According to r2SCAN meta-GGA, H5LaMg in Cmcm, #63 has a mass per unit volume of 4.04 g/cm^3, a signed distance to the hull of all other phases (positive above) of 19 meV atom⁻¹ and a cohesive energy of 2.96 eV per atom.
At the r2SCAN meta-GGA level, MnMoV6 in P4/mmm, #123 shows a maximum local magnetic moment of 2.04 μB, a net magnetization of 0.00 T, a magnitude of the spin polarisation of the Fermi-level density of states of 0.00 % and a ferromagnetic stabilization energy relative to the lowest competing magnetic order of -10 meV per magnetic atom.
According to r2SCAN meta-GGA, Cu16NiS8Se24Sn8Zn7 in P1, #1 has a formation energy from the elements of -0.5 eV per atom.
At the r2SCAN meta-GGA level, a (010) slab of B6C3Nb7 in Cmmm, #65 shows a H adsorption energy (r2SCAN) of -0.28 eV.
At the HSE06+D3 level, K2HgSnSe4 in I-42m shows a magnetic moment of 0.0 μ_B/atom.
According to r2SCAN+rVV10, Lu4SiS3 in I4/mmm has a shear modulus G of 68 GPa and a tensile modulus of 165 GPa.
According to r2SCAN meta-GGA, a (001) slab of Ag2BaSnTe4 in I222, #23 has a surface energy of 0.2 J/m2.
According to r2SCAN+rVV10, double perovskite Ba2MgWO6 in Fm-3m has a formation energy from the elements of -3.1 eV per atom.
At the r2SCAN+rVV10 level, RhSi2Y2 in C2/m, #12 shows an incompressibility of 113 GPa.
At the r2SCAN meta-GGA level, KMg5Sn2 in Immm, #71 shows a mass per unit volume of 3.02 g/cm^3, a signed distance to the hull of all other phases (positive above) of 29 meV atom⁻¹, a cohesive energy of 2.17 eV per atom and a DOS(EF) of 0.26 per eV per atom.
At the r2SCAN meta-GGA level, Ag2MgSnTe4 in I-42m, #121 shows a shear modulus G of 13 GPa and a tensile modulus of 35 GPa.
At the r2SCAN meta-GGA level, a (111) slab of Co3Ga16Y4 in P4/mmm, #123 (spin polarisation off) shows a surface energy of 1.3 J/m2.
According to r2SCAN+rVV10, a (311) slab of NbTc2Ti in Fm-3m, #225 has a work function Φ of 3.9 eV.
At the r2SCAN meta-GGA level, a (1-10) slab of Ag16Al15BiS24Se8 in P1, #1 shows a surface energy of 0.5 J/m2.
According to r2SCAN+rVV10, S19Tm10 in P4_2/n, #86 has a volume per atom of 19 A^3/atom.
According to revTPSS, iron digermanide (FeGe2) in I4/mcm, #140 has a volume per atom of 14 A^3/atom.
According to r2SCAN meta-GGA, BaP3 in C2/m, #12 has a calculated minimum direct band gap of 0.96 eV.
At the the study of a defect (r2SCAN, against HSE06's band edges) level, interstitial Li in SrCaZn2As3 in C2/m shows a defect formation energy E_f (EF at midgap, most favorable chemical potentials) of 0.60 eV and an energy to form the interstitial from its elemental reservoir at a mid-gap Fermi level of -0.51 eV.
At the r2SCAN meta-GGA level, interstitial Al in Hf3C2N in P-3m1 shows an Al binding energy (one added atom) of -7.57 eV, an insertion voltage V_ins (one Al atom added) of -2.52 V, a partial atomic volume of a single added Al atom of 17.1 Å³ and a total magnetic moment of the cell with one extra Al atom relative to the pristine cell of 0.00 μB.
According to HSE06 hybrid DFT, Al9As8N in P1 has a calculated energy gap including spin-orbit interaction of 1.63 eV.
According to HSE06 hybrid DFT, SeSi2 in P2/c, #13 has a calculated minimum direct band gap of 2.06 eV.
At the HSE06 hybrid DFT level, Bi2Ca2OSr2 in I4/mmm, #139 shows a formation energy from the elements of -1.7 eV per atom.
According to r2SCAN meta-GGA, the (310) surface of Zr4CoCu in I422 has a work function Φ of 3.7 eV.
At the HSE06 hybrid DFT level, LaVO4 in P21/c shows a formation energy from the elements of -3.1 eV per atom.
At the r2SCAN meta-GGA level, a (211) slab of AuNb6Rh in Pm-3, #200 shows a work function Φ of 4.0 eV.
At the r2SCAN meta-GGA level, GaPd7Sb16Sm8 in I-4m2, #119 (spin polarisation off) shows a formation energy from the elements of -0.9 eV per atom.
At the r2SCAN+rVV10 level, Cs6MgO4 in P6_3mc, #186 shows a formation energy from the elements of -1.5 eV per atom.
According to r2SCAN meta-GGA, MgNi6Si4 in P-6m2, #187 has a shear modulus G of 56 GPa and a tensile modulus of 151 GPa.
At the r2SCAN, against HSE06's band edges level, Nb(W) in tungsten trioxide (WO3) in Pbcm, #57 shows a position of the defect's donor level below E_CBM of 1.87 eV, an acceptor ionization energy of 1.04 eV and a depth of the defect's deepest level from the nearer band edge of 1.04 eV.
According to r2SCAN meta-GGA, a (211) slab of Nb6OsPd in Pm-3, #200 has a work function Φ of 3.9 eV.
According to r2SCAN+rVV10, a (20-1) slab of Ag2Ga2S3Se in C2, #5 has a surface energy of 0.6 J/m2.
According to r2SCAN+rVV10, Cu2Ge3O8 in C2/m, #12 has a formation energy from the elements of -1.5 eV per atom.